Simulation summary

Compound, Space group, Theory, Result
La2MgAlTe5, Cmc21, r2SCAN+rVV10, occupation n_5d per La atom 2.0; occupation n_4f per La atom 0.2; occupied La 4f band center relative to the Fermi level -2.65 eV; occupation n_3p per Al atom 1.9; occupation n_5s per Te atom 1.7; occupied Te 5s band center relative to the Fermi level -12.45 eV
Mg4Pt2InGe, P-6m2, r2SCAN, occupation n_4s per Ge atom 1.7; occupied Ge 4s band center relative to the Fermi level -8.92 eV; occupation n_4p per Ge atom 3.5; occupied Ge 4p band center relative to the Fermi level -3.45 eV
TaRuRhGa, I-4m2, r2SCAN, occupation n_5d per Ta atom 3.7; occupied Ta 5d band center relative to the Fermi level -3.58 eV; occupation n_4d per Ru atom 7.4; occupied Ru 4d band center relative to the Fermi level -2.82 eV; occupation n_4d per Rh atom 8.3; occupied Rh 4d band center relative to the Fermi level -3.48 eV
C11H12N4O3S, P-1, r2SCAN+rVV10, occupation n_2p per C atom 2.5; VBM-referenced center of mass of the occupied C 2p partial DOS -5.86 eV; occupation n_1s per H atom 0.6; VBM-referenced center of mass of the occupied H 1s partial DOS -6.84 eV; occupation n_2p per O atom 4.8; VBM-referenced center of mass of the occupied O 2p partial DOS -4.09 eV